According to r2SCAN with HSE06 band edges, the TiN–In2AsP(110) interface (remark: this method failed a lab check: a barrier's change between two contacts on one III–V crystal; this method failed a lab check: a barrier's change between two nitrides or other such compounds on Si or Ge) has an electron barrier of -0.15 eV and a hole barrier of 0.90 eV.
According to r2SCAN with HSE06 band edges, the Fe3Si–Si(110) interface, with interfacial Er (remark: this method failed its lab check; 4f levels left out) has an electron barrier of 0.29 eV and a hole barrier of 0.83 eV.
At the r2SCAN with hybrid band edges level, Sc0.7Y0.3O1.5/4H-SiC (remark: a learned potential made the glass; this method failed a lab check: barrier for electrons) shows an electron barrier of 0.437 eV.
According to r2SCAN+rVV10 with HSE06 band edges, cubic SrHg(110)/cubic AlAs(110) (remark: this method failed a lab check: a barrier's change between two metals on one substrate) has an electron barrier of 0.84 eV and a hole barrier of 1.14 eV.
At the r2SCAN+rVV10 with HSE06 band edges level, TaN(10-10) [P-62m]/monoclinic ScAl3N4(010) [wurtzite (11-20)] (remark: this method failed a lab check: a barrier's change between two metals on one substrate) shows an electron barrier of 1.80 eV and a hole barrier of 3.24 eV.
According to r2SCAN+rVV10 with HSE06 band edges, the Cr(110)–sinoite-structured Si2N2O(110) interface has an electron barrier of 3.80 eV.
At the r2SCAN with hybrid band edges level, Ga0.8Nb0.2O1.7/1L MoS2 (remark: a learned potential made the glass; this method failed its lab check) shows an electron barrier of 0.733 eV and a hole barrier of 2.585 eV.
At the r2SCAN with HSE06 band edges level, the Pd2Si–InAlAs2(001) interface (remark: this method failed a lab check: a barrier's change between two contacts on one III–V crystal; this method failed a lab check: a barrier's change between two nitrides or other such compounds on Si or Ge) shows an electron barrier of 0.58 eV and a hole barrier of 0.78 eV.
According to r2SCAN+rVV10 with HSE06 band edges, CuZn(110) on Hf-ended SrHfO3(101) (orthorhombic perovskite structure) has an electron barrier of 2.73 eV.
At the r2SCAN meta-GGA level, interstitial hydrogen segregated at the PtSi(001)/Si(001) interface (2D concentration of 0.84×10¹⁴ atoms per cm²) (remark: another sort of site lies lower; the Fermi level reaches a band edge; an idealized interface; this method failed its lab check) shows an electron barrier of 0.73 eV and a hole barrier of 0.05 eV.
According to r2SCAN+rVV10 with HSE06 band edges, a Re(10-10) contact to 1L SnO (remark: this method failed a lab check: a barrier's change between two contacts, against spectra) has an electron barrier of 1.676 eV and a hole barrier of 2.312 eV.
At the r2SCAN with hybrid band edges level, Ti0.7Sn0.3O2/4H-SiC (remark: a learned potential made the glass; this method failed a lab check: barrier for electrons) shows an electron barrier of -0.214 eV.